HgGeSiO$_5$ in C2/c
functional: DFT-r2SCAN
bulk modulus B$_0$: 144 GPa

Li2ZnF4 in Cmmm
functional: DFT-r2SCAN
bulk modulus B$_0$: 49 GPa

Ti3W2C4N in R-3m
functional: DFT-r2SCAN
bulk modulus B$_0$: 324 GPa

Sb$_4$SiS$_8$ in F$\bar{4}$3m
functional: DFT-r2SCAN
bulk modulus B$_0$: 40 GPa

AgNiVO4 in Pnma
functional: r²SCAN+rVV10
bulk modulus B$_0$: 129 GPa

SnRu$_2$Sc$_3$Cs in I4/mmm
functional: DFT-r2SCAN
bulk modulus B$_0$: 34 GPa

Mg2PaN3 in C2/m
functional: DFT-r2SCAN
bulk modulus B$_0$: 147 GPa

TiCr$_2$FeCa$_2$O$_8$ in Pmn2$_1$
functional: DFT-r2SCAN
bulk modulus B$_0$: 187 GPa

In$_2$Ni$_3$Si$_2$ in P2$_1$/m
functional: DFT-r2SCAN
bulk modulus B$_0$: 97 GPa

InMo$_5$B$_5$ in Cmmm
functional: DFT-r2SCAN
bulk modulus B$_0$: 239 GPa

Co$_7$Na$_3$O$_{14}$ in Cm
functional: r²SCAN+U+rVV10
bulk modulus B$_0$: 93 GPa

Pb$_2$Ti$_3$Zr$_3$B in P$\bar{6}$2m
functional: DFT-r2SCAN
bulk modulus B$_0$: 115 GPa

Pd$_6$Ge$_5$Sb in P2$_1$/m
functional: DFT-r2SCAN
bulk modulus B$_0$: 128 GPa

EuCa$_3$Cl$_4$F$_4$ in P4mm
functional: DFT-r2SCAN
bulk modulus B$_0$: 57 GPa

CsAuGa2S4 in P2/m
functional: r²SCAN+rVV10
bulk modulus B$_0$: 16 GPa

CuYO$_3$ in Pnma
functional: r²SCAN+U
bulk modulus B$_0$: 141 GPa

K3CuF6 in Ia-3
functional: DFT-r2SCAN
bulk modulus B$_0$: 37 GPa

GeBi$_4$Br$_2$ in R$\bar{3}$m
functional: r²SCAN+D4
bulk modulus B$_0$: 27 GPa

Re$_2$Ca$_2$NaCsO$_{10}$ in P4/nmm
functional: DFT-PBEsol
bulk modulus B$_0$: 39 GPa

TaHo$_3$O$_7$ in P1
functional: DFT-r2SCAN
bulk modulus B$_0$: 175 GPa

TcNa$_2$N in Immm
functional: DFT-r2SCAN
bulk modulus B$_0$: 40 GPa

Ir$_2$Sr$_3$O$_9$ in R$\bar{3}$c
functional: DFT-r2SCAN
bulk modulus B$_0$: 91 GPa

AlCu$_3$Ho$_3$Si$_2$ in Amm2
functional: DFT-r2SCAN
bulk modulus B$_0$: 102 GPa

GdSn22SbO48 in Cm
functional: DFT-r2SCAN
bulk modulus B$_0$: 202 GPa